Computed values

crystal; symmetry; case; functional; theoretical band gap [eV]; measured
Mg2LaPd(100) surface; #63; 10.7-Å-thick slab; PBEsol; 0.00; -
LuCuAl; #189; -; HSE06; 0.00; -
K4ZnCdPbSn; Cm; -; HSE06; 0.44; -
CaCo2Si2; I4/mmm; (100) surface, 11.5 Å film; HSE06; 0.00; -
Y2Au2Bi(100) surface; #127; 3.9-Å-thick slab; HSE06; 0.00; -
CaCuO2(110) surface; #65; 18.9-Å-thick slab; HISS; 0.00; bulk CaCuO2 (P4/mmm): band gap 1.5 eV
Y6SiTe3S2; #12; -; N12; 0.00; -
Mg3Ga(11-20) surface; #187; 4.8-Å-thick slab; HSE06; 0.00; -
Rh5Al; -; (101) film, roughly 11 Å in thickness, a {331} face of the cubic parent, outermost rhodium substituted with copper; HSE06; 0.00; -
SnCSi8; #8; -; WC; 0.00; -
beta-hafnium; -; -; WC; 0.00; Hf (hcp, P63/mmc): band gap 0 eV (a metal, no gap)
Fe6IrSn; C2/m; -; HSE06; 0.00; -